Calculated properties

Task: estimate the PBE0-D3(BJ) on r2SCAN+rVV10 geometries result for one Kr atom in amorphous-phase SiO2 (energetically preferred site in one glass model, centered 3.54 Å from the nearest atom of the unperturbed network, closest approach Kr–O at 3.55 Å) (remark: not checked against measurements; a learned potential made the glass).
Answer: E(host + dissolved gas) − E(host) − E(free gas) -0.37 eV

Task: estimate the HSE06 (relaxed in HSE06) result for a-In2O3 containing one excess H2O as molecular water or two hydroxyls (at a site beside a void where it rests at charge 0 as two hydroxyls, with O bonded to In at 2.14 Å, In at 2.20 Å, and O bonded to In at 2.15 Å, In at 2.22 Å, In at 2.23 Å) (remark: a learned potential made the glass; not checked against measurements, and a related check on crystals missed; one site in one model).
Answer: total energy of the two-hydroxyl configuration minus that of the molecular configuration -0.72 eV

Q: What does ωB97M(2)//PBE0-D3(BJ) give for the gas-phase reaction SiH3(NSi2H6) + HF → SiH3F + disilazane (NSi2H6: disilylamido) (remark: not checked against measurements; the barrier from the reactants' complex may be much higher)?
A: The enthalpy of activation, ΔH‡, at T = 298 K for a single step, with separated reactants as the zero of enthalpy is 61.2 kJ/mol.

Task: estimate the transition-state theory on r2SCAN+rVV10 (no better than guessing on published processes) result for the initial uptake of tricarbonyl(trimethylenemethane)ruthenium after the inhibitor (dimethylamino)trimethylsilane (100 Pa; a layer with a one-molecule gap in each cell wherever it stays) on disordered RuO2 layer on Ru(0001), with 3.8 OH per nm² (a model of ruthenium's native oxide) versus amorphous SiO2 with 4.1 OH per nm² (P_prec = 10 Pa) (remark: this method missed its lab check on sticking probabilities; first steps on ideal surfaces, not a film's selectivity; one patch of a glass that a learned potential made; the reference surface relaxed to a lower form; the slab has a lower form; this approach missed its lab check on selectivity; uptake on SiO2 is rough; uptake on oxidised Ru is rough).
Answer: decades of uptake selectivity, oxidised Ru over SiO2, at 150 °C 8.1

Q: What does r2SCAN+rVV10 give for AlCl3 on clean Ir(111) (associative (non-dissociative) adsorption at 0.98 nm⁻²) (remark: this method missed its lab check; counts from the monomer, though the vapour can be largely dimers)?
A: The E_ad (negative values indicate attraction to the surface) is -2.26 eV.

Task: estimate the r2SCAN-D4//ωB97X-D3(BJ) result for the gas-phase dissociative electron attachment e⁻ + TiF3(NMe2) → TiF2(NMe2) + F⁻ (remark: not checked against measurements).
Answer: thermochemical threshold at 0 K 2.78 eV

Task: estimate the PBEsol ΔSCF on r2SCAN+rVV10 geometries result for an O atom (bonded to O, and to Ru of the surface) of intact adsorbed O3 on Ru(0001) slab with an ordered (2×2) overlayer of O adatoms in threefold hcp positions (¼ monolayer) (at a coverage of 0.99/nm²) (remark: not checked against measurements; at best metastable, as a reacted form is lower).
Answer: O 1s core-level shift vs. O-bonded O in gaseous O3 (adsorbate-free surface work function added to the binding energy) -5.35 eV

Task: estimate the r2SCAN+rVV10 result for bis(ethylcyclopentadienyl)ruthenium adsorbed on a full inhibitor layer of acetic acid (bound by AcOH → C2H3O2* + ½ H2; 5.6 per nm²), less one molecule per cell, on clean (100) surface of TiN (surface cell area 1.78 nm²) (remark: not checked against measurements; its electronic state is in doubt).
Answer: adsorption energy for molecular (undissociated) adsorption, negative if favorable -1.34 eV

Task: estimate the DLPNO-CCSD(T)/CBS//B3LYP-D4 plus ωB97M-V/SMD solvation with no outer waters result for Ag(H2O)5+ + C6H5N3 = Ag(C6H5N3)(H2O)3+ + 2 H2O (in water) (ligand, in any protonation state: benzotriazole) (remark: the same calculation in ωB97M-V/SMD missed its lab check; the method's mean absolute error on like measurements is 9.5 log units; a structure keeps a stray imaginary mode).
Answer: log₁₀ K_bind (25 °C) 0.5

Task: estimate the RPBE//rev-vdW-DF2 result for SiH2Br2* → SiHBr2* + H* on the Si-terminated C54-TiSi2(111) surface (remark: not checked against measurements).
Answer: Δ_rE for separately adsorbed species -0.52 eV

Task: estimate the LDA result for cerium-doped tetragonal-phase HfO2 (P42/nmc), doping level 12.5% of cation sites (epitaxially strained to the (111) plane of the polar phase at 0% biaxial strain, in its own lowest-energy orientation, single Hf28Ce4O64 SQS) (remark: not checked against measurements; the tetragonal cell is distorted, and is tetragonal only on average).
Answer: shortest edge length of the pseudo-cubic unit cell 5.069 angstrom, intermediate axis length of the pseudocubic unit cell 5.085 angstrom and length of the longest pseudocubic cell edge 5.135 angstrom

Q: What does r2SCAN ΔSCF on r2SCAN+rVV10 geometries give for an In atom (in CH3In; bonded to C, and to 3 Cu of the surface) of reacted InMe3 (split into CH3In (on Cu) and 2 × CH3 (on Cu)) on clean Cu(111) surface (at a coverage of 1.14/nm²) (remark: its lab check passed, but had no case like this; its calibration, in a metal, may not carry over; other products may be lower)?
A: The Fermi-referenced In 3d5/2 XPS binding energy calibrated to a single measured peak is 444.07 eV.

Q: What does r2SCAN+rVV10 give for wurtzite Al0.75Sc0.25N with Mg on 2.08% of the cation sites and O on 2.08% of the anion sites (stress-free, one quasi-random Al35Sc12MgN47O cell) (remark: not checked against measurements)?
A: The a lattice parameter is 3.222 angstrom and the lattice parameter c is 5.006 angstrom.

Task: estimate the harmonic transition-state theory on r2SCAN+rVV10//rev-vdW-DF2 result for CH2CC(ads) → CHCC(ads) + H(ads) on Si-terminated NbSi2(10-12) (remark: the same calculation in rev-vdW-DF2 missed its lab check on barriers).
Answer: log10 of the forward rate constant in s⁻¹ at 200 °C 4.4, log10 of the forward rate constant in s⁻¹ at 300 °C 5.9 and log10 of the forward rate constant in s⁻¹ at 400 °C 7.0

Task: estimate the ωB97M-V//ωB97X-D3(BJ) result for gaseous CFClBr (name: bromochlorofluoromethyl radical).
Answer: carbon 2p content of the orbital vacated by vertical electron removal 42 %, bromine 4p content of the orbital vacated by vertical electron removal 19 %, chlorine 3p content of the orbital vacated by vertical electron removal 16 %, fluorine 2p content of the orbital vacated by vertical electron removal 9 %, carbon 2s content of the orbital vacated by vertical electron removal 9 % and contribution from outside the free atoms' occupied shells to the orbital emptied by vertical ionisation 5 %

Q: What does r2SCAN give for an Ag atom inserted into amorphous Ta40W35Si25 (initial guess: largest voids, structure relaxed, mean across sites) (remark: not checked against measurements; a learned potential made the glass; the glass settled further at some sites)?
A: The solution energy relative to bulk Ag is 1.96 eV.

Q: What does PBEsol give for interstitial H at the (211) twin grain boundary in C11b MoSi2 (one impurity atom per 0.85 nm²) (remark: not checked against measurements)?
A: The free-surface minus interface segregation energy per solute atom (Rice-Wang, negative = embrittling), with the solute at its as-cleaved surface site is -0.80 eV.

Q: What does HISS give for fluorine incorporated on the carbon sublattice in 4H-SiC [P6_3mc, #186] (k-type C site, M = 1 μB (q = 0), M = 0 μB (q = -1), metastable structure at q = -1) (remark: such barriers missed their lab check, and real ones can be far lower)?
A: The classical electron-capture energy barrier from the crossing of the configuration-coordinate curves, initial charge 0 is 0.07 eV and the ΔE_b for e⁻ capture (Marcus), initial charge state 0 is 0.07 eV.

Q: What does PBEsol give for lanthanum incorporated on the germanium sublattice in zincblende GeSi (ordered model, q = -1, La relaxed off-site, interstitial–vacancy-like geometry) (remark: from a small supercell, whose images affect the defect strongly; rough, as an atom is too loosely held to be harmonic)?
A: The on-site IFC of La (softest axis) is 4.6 eV/Å², the intermediate principal value of the onsite force-constant tensor Φ_ii of the lanthanum atom is 4.9 eV/Å² and the on-site force constant of La along the stiffest direction is 13.1 eV/Å².

Q: What does rev-vdW-DF2//r2SCAN+rVV10 give for B2H6 on the hydroxylated (-111) facet of monoclinic-phase HfO2 bearing both terminal (2.3 nm⁻²) and bridging (2.3 nm⁻²) OH (associative (non-dissociative) adsorption at 0.76 nm⁻²) (remark: not checked against measurements; at best metastable, as a reacted form is lower in r2SCAN+rVV10)?
A: The E_ad (negative values indicate attraction to the surface) is -0.47 eV.

Q: What does HSE06 give for a hole-induced peroxide defect (self-trapped holes, net charge +2) in amorphous In-Ga-Zn oxide of atomic ratio In:Ga:Zn = 1:4:1 (localized within a few Å of an O site at the valence band maximum, originally coordinated by Ga, In and Zn at 1.80, 2.07 and 2.09 Å, respectively) (remark: a learned potential made the glass; not checked against measurements, and a related check on crystals missed; one site in one model; includes a lasting rearrangement of the glass)?
A: The (2+/0) level's depth below the conduction band minimum is 1.92 eV and the (2+/0) level relative to the valence band maximum is 1.07 eV.

Task: estimate the r2SCAN result for O-deficient site (V_O) with 2 Cl added, close to the a-Al2O3/a-InGaZnO4 interface (0.2 Å into the a-InGaZnO4 from interface 1) (remark: one site in one model; not checked against measurements).
Answer: binding energy of 2 Cl relative to free atoms (positive = bound), in charge state +1 before and after 3.81 eV and binding energy of 2 Cl relative to free atoms (positive = bound), in charge state 0 before and after 4.83 eV

Task: estimate the r2SCAN-D4//PBE0-D3(BJ) result for the gas-phase reaction Ru(acac)2(CO)2 → Ru(acac)(CO)2 + acac (acac: acetylacetonate) (remark: not checked against measurements).
Answer: reaction enthalpy Δ_rH at T = 298 K 317.5 kJ/mol

Task: estimate the rev-vdW-DF2 result for Pd_W defect in a free-standing 2H-WSe2 monolayer.
Answer: stable charge state at midgap Fermi level 0.00 e

Task: estimate the r2SCAN+rVV10 result for polar orthorhombic (Pca21) Hf0.5Zr0.5O2 with Sr on 3.12% of the cation sites and compensating vacancies on 1.56% of the O sites ((001) film at -1% biaxial strain, one quasi-random Zr16Hf15SrO63 cell, single domain, axis 1 the long one and 3 along the polarization as counted from fluorite).
Answer: clamped-ion piezoelectric stress constant e33 0.61 C/m2, piezoelectric tensor component e33, internal-displacement contribution -1.84 C/m2 and elastic constant C33 without internal-strain relaxation 434 GPa

Q: What does r2SCAN+rVV10 give for Hf0.5Zr0.5O2:Ba,Ta (6.25 and 12.5 cat%, respectively) in the monoclinic P21/c phase (zero external stress, random alloy modelled by one Hf13Zr13Ta4Ba2O64 SQS) (remark: the monoclinic phase is strongly distorted)?
A: The mean Z* of Ta is 6.22 e, the mean Z* of Hf is 5.22 e, the mean Z* of Zr is 5.32 e, the mean Z* of Ba is 2.87 e and the mean Z* of O is -2.62 e.

Q: What does HSE06 (partly with r2SCAN force constants) + T-matrix and Boltzmann transport give for gallium incorporated on the indium sublattice in wurtzite InN (charge state 0, 1×10²⁰ defects per cm³) (remark: the same calculation in r2SCAN missed its lab check)?
A: The average phonon-defect scattering rate at 0.5 THz is 0.0058 ns⁻¹, the average phonon-defect scattering rate at 1 THz is 0.097 ns⁻¹, the average phonon-defect scattering rate at 1.5 THz is 0.54 ns⁻¹, the average phonon-defect scattering rate at 2 THz is 1.9 ns⁻¹, the average phonon-defect scattering rate at 3 THz is 21 ns⁻¹ and the average phonon-defect scattering rate at 4 THz is 43 ns⁻¹.

Task: estimate the ωB97X-D3(BJ) result for gaseous SiFCl3⁺ (doublet, cation of: trichlorofluorosilane).
Answer: Si–F distance 1.549 angstrom, shortest center-to-ligand Si-Cl distance 1.950 angstrom, largest Si–Cl separation between centre and ligand 2.068 angstrom, smallest angle subtended at silicon by two bonded chlorine atoms 80 deg, maximum Cl-Si-Cl angle 116 deg and smallest Cl–Si–F valence angle 111 deg

Task: estimate the scalar-relativistic r2SCAN result for the Be–Ar pair (neutral atoms, isolated) (lowest potential curve found, separated-atom asymptote set to zero) (remark: not checked against measurements).
Answer: interatomic potential energy U(r) at r = 0.7 Å 98.27 eV, interatomic potential energy U(r) at r = 0.8 Å 67.00 eV, interatomic potential energy U(r) at r = 0.9 Å 44.74 eV, interatomic potential energy U(r) at r = 1 Å 29.46 eV, interatomic potential energy U(r) at r = 1.1 Å 19.36 eV and interatomic potential energy U(r) at r = 1.2 Å 12.83 eV

Q: What does r2SCAN+rVV10 give for wurtzite AlN with 16.7% In and 16.7% Gd on the cation sublattice (stress-free, Al32In8Gd8N48 SQS supercell, one configuration, monodomain)?
A: The clamped-ion piezoelectric stress constant e33 is -0.60 C/m2, the piezoelectric tensor component e33, internal-displacement contribution is 2.12 C/m2 and the elastic constant C33 without internal-strain relaxation is 385 GPa.

Task: estimate the harmonic transition-state theory on r2SCAN+rVV10//rev-vdW-DF2 result for CH3* → CH2* + H* on Mo(110) (remark: the same calculation in rev-vdW-DF2 missed its lab check on barriers).
Answer: log10 of the forward rate constant in s⁻¹ at 200 °C 7.2, log10 of the forward rate constant in s⁻¹ at 300 °C 8.3, log10 of the forward rate constant in s⁻¹ at 400 °C 9.0 and log10 of the reverse reaction rate per site in s⁻¹ at unit coverages and 300 °C 3.7

Task: estimate the optB88-vdW//r2SCAN+rVV10 result for the reaction O-H* + Mo(MeCp)(CO)2(NO) → O-Mo(CO)2(NO)* + MeCpH (Mo(MeCp)(CO)2(NO) = dicarbonyl(methylcyclopentadienyl)(nitrosyl)molybdenum) on β-Si3N4(0001) surface terminated with 6.0 OH nm⁻² and 6.0 NH nm⁻² (surface cell area 1.50 nm²) (remark: r2SCAN+rVV10 missed its lab check on barriers; a higher saddle may lie on the way; an unconfirmed saddle; the slab has a lower form).
Answer: E_TS − E_IS, with the adsorbed state as initial state (IS) 1.52 eV and apparent activation energy relative to the separated reactants 0.62 eV